Simulation summary

We ran r2SCAN+rVV10 on CoCp(CO)2 adsorbed on Si0.5Ge0.5(100)-(2×1), with one H on each dimer atom (molecularly adsorbed at 0.82 per nm²) (remark: one random arrangement of the alloy) and found that its Q_Bader(adsorbate), net is -0.02 e and its adsorption-induced vacuum level shift is -0.15 eV.
When Te diffusion in the Σ9 symmetric tilt grain boundary of fcc Ag with (221) boundary plane and [1-10] tilt axis is calculated with RPBE (remark: the same calculation in r2SCAN missed its lab check), the [1-10] diffusion activation energy, migration plus any defect formation is 0.47 eV and the [11-4] diffusion activation energy, migration plus any defect formation is 0.54 eV.
When the reaction Al(C2H5)2* + F* + C2H6(g) → Al(C2H5)3* + HF(g) at a top Al atom (originally bonded to 5 F) on amorphous AlF3 (1.39 nm² cell) is calculated with ωB97M-V//r2SCAN+rVV10 (remark: not checked against measurements; a state may be metastable; one site of one small amorphous model), the reaction energy of the ligand's uptake is 3.11 eV.
We ran r2SCAN+rVV10 on an F atom (in C5HF6O2; bonded to C; one of 6 alike) of reacted hexafluoroacetylacetone (enol) (split into C5HF6O2 (on Ga) and H (on O)) on amorphous InGaZnO4 surface at a coverage of 6.9 OH per nm² (at a coverage of 0.86/nm²) (remark: one small patch, and a learned potential made the glass; the surface is metastable, as it has a lower form; other products may be lower) and found that its internuclear distance of the fluorine-carbon bond is 1.34 Å and its z coordinate relative to the highest non-hydrogen atom of the slab without adsorbate is 3.6 Å.
We ran PW6B95-D3(BJ)//ωB97X-D3(BJ) on the gas-phase addition MoO2F2 + H2 → MoH(O)(OH)F2 (remark: not checked against measurements) and found that its 298 K reaction enthalpy is 52.7 kJ/mol.
When the band of the antisymmetric Si-H stretch of SiH3 bonded to Ge (2 modes per cell) at the reacting site after the step SiH3CH3(g) → SiH3* + CH3* (at the two atoms of one dimer (bare Ge and bare Ge)) on Si(001)-(2×1):H surface (termination intact outside the sites involved) (2.4 nm² surface cell) is calculated with r2SCAN+rVV10 (remark: the product may have lower forms), the lowest harmonic frequency in the band is 2212 cm-1 and the position of the band's highest-lying mode in the harmonic approximation is 2217 cm-1.
When AlH2Cl adsorbed on Al-terminated θ-CuAl2(001) is calculated with rev-vdW-DF2, the ZPE change on adsorption is 0.06 eV, the adsorbate net charge from Bader charge analysis is -0.55 e, the work-function difference between the surface with and without the adsorbate, one adsorbate per 1.46 nm² is 0.40 eV and the harmonic ν_max of the adsorbate is 1328 cm-1.
When a surface Mo atom (bonded to 10 Mo, and to C and O of the adsorbate; 0.1 Å above the adsorbate-free surface's top heavy atom; one of 6 alike) beside the adsorbed product of the step W(CO)5* → W(CO)4* + CO* (earlier: W(CO)6 dissociates at its bond to CO) on bare Mo(110) (coverage 0.89 per nm²) is calculated with RPBE ΔSCF on r2SCAN+rVV10 geometries (remark: its lab check passed, but had no case like this; the product may have lower forms), the binding energy E_b of the molybdenum 3d5/2 level with respect to the Fermi energy after calibration to one experimental line is 227.79 eV and the binding energy offset of the molybdenum 3d5/2 photoemission peak from the substrate's own peak is -0.11 eV.
We ran HSE06 on r2SCAN+rVV10 geometries on Mg-substituted polar orthorhombic HfO2 with Mg on 3.12% of cation sites and 1.56% of the O sites vacant to compensate it ((001)-oriented film at 0% epitaxial strain, biaxial, one Hf31MgO63 special quasirandom structure, uniform switching through the Pbcm phase, oxygen ions passing through the cation planes) (remark: not checked against measurements) and found that its ferroelectric switching barrier is 188.7 meV per formula unit.
We ran PBEsol + Boltzmann transport with a constant mean free path on skutterudite LaRu4Sb12 (after r2SCAN structural relaxation) (remark: the same calculation in r2SCAN missed its lab check) and found that its ordinary R_H at 295 K (low-field limit, negative if electron-like) is 16.1 ×10⁻¹⁰ m³/C.
When one NO molecule in amorphous silicon oxyfluoride (SiOF) whose F atomic fraction is 7% (represented by Si36F8O68) (at the critical doorway of a single cell, a ring made of 11 Si and 11 O, centred 2.02 Å from the nearest atom in the unperturbed glass structure, closest approach (O–F) of 2.61 Å) is calculated with r2SCAN+rVV10 (remark: the glass is a bond-switching model; the search can miss sites where the gas takes an electron or reacts), the jump length across the barrier is 3.4 Å, the max net atomic shift over the hop (glass atoms only) is 0.8 Å, the diffusion barrier of that individual hop from its less stable site, with coarser settings is 0.07 eV and the single-jump E_a from the more stable side (coarser settings) is 0.38 eV.
We ran DFT (r2SCAN) on the C-O pair (interstitial C and O off-centre on a vacant Ir site) in iridium (#225) (108-site cell, pair separation 2.68 Å, no common host neighbours, C with 5 and O with 3 Ir neighbours) and found that its distance of the oxygen atom from its nominal lattice position is 1.15 Å.
We ran RPBE//rev-vdW-DF2 on the reaction RuO(Cp)* → Ru(Cp)* + O* on Ru(10-15) and found that its forward activation barrier from the adsorbed reactant is 0.20 eV.
When the reaction chain-C6* → CCCC* + C2* on Al/Ir-terminated IrAl(110) (chain-C6: a chain of bare carbon atoms) is calculated with harmonic transition-state theory on optB88-vdW//rev-vdW-DF2 (remark: the same calculation in rev-vdW-DF2 missed its lab check on barriers), the decadic logarithm of the forward rate coefficient in s⁻¹ at 200 °C is -1.5, the decadic logarithm of the forward rate coefficient in s⁻¹ at 300 °C is 0.9, the decadic logarithm of the forward rate coefficient in s⁻¹ at 400 °C is 2.6 and the log10 k_b (s⁻¹ per site, unit coverages) at 300 °C is 0.3.
We ran DD-PBE0 on HSE06 geometries on interstitial In in indium monophosphide (charge +2, spin 1/2, about Td symmetry, nucleus: P with 4 In at 2.54 to 2.57 Å, 6.46 Å from the atom with the most spin, mean of 12 alike) and found that its spin density integrated over the atom's Voronoi cell is 0.013 electrons.
When a missing O atom next to a Mg-on-Ti substitution in anatase titanium(IV) oxide (#141) (charge 0, atom: Mg with 5 O at 1.96 to 2.01 Å, part of the defect) is calculated with DFT (r2SCAN), the ground-state partial charge on magnesium from Bader analysis is 1.68 e.
When gaseous TaCl4Br (name: bromotetrachlorotantalum) is calculated with ωB97M-V//ωB97X-D3(BJ) (remark: not checked against measurements), the first vertical ionization energy is 10.79 eV, the adiabatic ionization energy is 9.78 eV, the EA (vertical) is 2.52 eV, the EA_adiab is 2.78 eV and the vertical photodetachment energy of the anion is 3.03 eV.
When Gd-doped wurtzite Al0.83Sc0.17N with Gd on 12.5% of cation sites (0 GPa, Al34Sc8Gd6N48 quasirandom supercell, single configuration, one polar domain) is calculated with hybrid DFT (HSE06) (remark: not checked against measurements), the elastic tensor component C11 is 286 GPa, the elastic tensor component C12 is 142 GPa, the elastic tensor component C13 is 124 GPa, the elastic tensor component C33 is 234 GPa and the elastic tensor component C44 is 93 GPa.
We ran r2SCAN+rVV10 on Gd-doped, O-deficient tetragonal HfO2 (P42/nmc) with Gd on 6.25% of cation sites and compensating vacancies on 1.56% of O sites (film constrained in plane to the (001) net of the polar phase, biaxially strained by -1%, own lowest-energy orientation, alloy modeled by one Hf30Gd2O63 SQS) (remark: the tetragonal cell is distorted, and is tetragonal only on average; the atoms moved further after the cell was relaxed, which leaves some stress) and found that its average transverse effective charge Z*_T of Gd is 4.05 e, its average transverse effective charge Z*_T of Hf is 5.23 e and its average transverse effective charge Z*_T of O is -2.62 e.
We ran PBEsol ΔSCF on HSE06 geometries on an O atom (bonded to 2 Si at 1.61 to 1.62 Å with an angle of 131°; 3.4 Å from the defect's centre; 1.4 Å into the amorphous SiO2 from the interface) at a Si dangling bond (backed by three Si, a model of the Pb1 centre) (charge 0; spin moment 1 μB; 0.7 Å into the Si from the interface) in a stack of SiO2/Si(001) (remark: atoms' shifts narrowly missed their lab check; one small model of the interface) and found that its O 1s binding energy shift due to initial-state effects, relative to the line averaged over the interior of the amorphous SiO2 before the defect is introduced is -0.06 eV and its O 1s final-state shift, referenced to the mean peak position in the interior of the pristine amorphous SiO2 is -0.69 eV.
When the reaction Ti(NH)* → Ti* + NH* on N/Ti-terminated TiN(100) is calculated with r2SCAN+rVV10//rev-vdW-DF2 (remark: the same calculation in rev-vdW-DF2 missed its lab check), the forward activation barrier from the adsorbed reactant is 2.20 eV.
We ran r2SCAN+SOC on Pd5CdAs (#123) (after r2SCAN structural relaxation) and found that its (ρ₀λ)_a, constant mean free path is 16.9 ×10⁻¹⁶ Ω m², its resistivity–mean free path product for transport along c, constant-λ approximation is 12.7 ×10⁻¹⁶ Ω m² and its ratio λ/⟨σ⟩ of mean free path to direction-averaged conductivity (constant λ) is 15.2 ×10⁻¹⁶ Ω m².
We ran RPBE//rev-vdW-DF2 on the elementary step Ta(CH3)2NCl2(ad) → Ta(CH3)NCl2(ad) + CH3(ad) on ε-TaN(10-11) terminated by N atoms (remark: this method puts whole depositions too far uphill) and found that its ΔE_r (each adsorbed species calculated separately) is -1.15 eV.
When H/NiSi(111) (Ni/Si termination, Cl precoverage 3.5 nm⁻²) (supercell area of 1.16 nm²) is calculated with optB88-vdW//rev-vdW-DF2 (remark: the same calculation in rev-vdW-DF2 missed its lab check on clean surfaces; the layer rearranges into a higher form than its reference, and a lower one may exist), the ΔE_f (vs. H2(g)) is -0.08 eV and the coverage-induced change in adsorption energy from the clean surface (positive if weaker) is 0.54 eV.